DFT results

monoclinic MnLaSiN3 (Cm), transition: Néel | r2SCAN linear response | paramagnetic Curie temperature θp from linear-response theory -1136 K | magnon bandwidth from linear-response theory 128 meV | spin-wave velocity (linear response) 47.0 km s⁻¹
trigonal FeMnO2 (P-3m1), transition: Néel | r2SCAN linear response | paramagnetic Curie temperature θp from linear-response theory -55 K
Fe2MnGa (P4/mmm), transition: Curie | r2SCAN linear response | paramagnetic Curie temperature θp from linear-response theory 1113 K
orthorhombic Co3Fe (Immm), transition: Curie | r2SCAN linear response | paramagnetic Curie temperature θp from linear-response theory 2723 K | magnon bandwidth from linear-response theory 1445 meV
orthorhombic Mn3K2S4 (Ibam), transition: Néel | PBE+U linear response | paramagnetic Curie temperature θp from linear-response theory -1177 K | magnon bandwidth from linear-response theory 94 meV | spin-wave velocity (linear response) 13.6 km s⁻¹
orthorhombic CrFeMn3S5 (C222_1), transition: Néel | r2SCAN linear response | paramagnetic Curie temperature θp from linear-response theory -1416 K
cubic potassium hexachloromanganate(IV) (Fm-3m) | r2SCAN linear response | paramagnetic Curie temperature θp from linear-response theory -28 K [measured: Curie-Weiss temperature -30 K (K2PtCl6 type, powder, fit 63 to 295 K, magnetic susceptibility)]
YMnAsO (P4/nmm), transition: Néel | PBE linear response | paramagnetic Curie temperature θp from linear-response theory -3678 K